Calculated properties

r2SCAN+D3(BJ) run on C6H6N2OS2 (P21), at 0.5 GPa finished: lowest optical phonon frequency at Γ (imaginary shown as negative) = 56.09 1/cm